C in Fd-3m, perfect 60° dislocation, Burgers vector 1/2⟨110⟩, line along ⟨110⟩, glide plane (111), core structure: glide set, with a 5/7 ring and its core atoms paired along the line, dipole array with cores 12 Å apart
functional: dielectric-dependent r2SCAN hybrid on r2SCAN geometries
remark: not checked against measurements
line energy (core and elastic parts): 3.875 eV/Å

bare Ru(0001) surface, surface Ru atom (bonded to 9 Ru, and to B of the adsorbate; level with the adsorbate-free surface's top heavy atom) beside reacted BCl3 (split into BCl2 (on Ru) and Cl (on Ru)), coverage 0.99 × 10¹⁴ cm⁻²
functional: RPBE ΔSCF on r2SCAN+rVV10 geometries
remark: its lab check passed, but had no case like this; other products may be lower
core-level Ru 3d5/2 binding energy (from the Fermi level, calibrated to one measured line): 279.60 eV
core-level Ru 3d5/2 binding-energy shift (relative to the substrate's own line): -0.39 eV

pair of neutral Cr and Te atoms in vacuum, lowest-energy spin-unrestricted solution found
functional: scalar-relativistic ωB97M-V
remark: unlike r2SCAN's
net number of unpaired spins (0.3 Å apart): 2
net number of unpaired spins (0.45 Å apart): 2
net number of unpaired spins (1.5 Å apart): 4
net number of unpaired spins (1.6 Å apart): 2

otherwise clean Ge(001)-2×1, with one C atom as the first atom's partner in its dimer, reaction H* + H* → H2(g) (recombinative desorption) at neighbouring atoms of two dimers in one row (Ge-H and Ge-H), 2.56 nm² cell
functional: rev-vdW-DF2//r2SCAN+rVV10
remark: r2SCAN+rVV10 missed its lab check on barriers; a spin crossing wasn't calculated; its electronic state is in doubt
activation barrier: 1.38 eV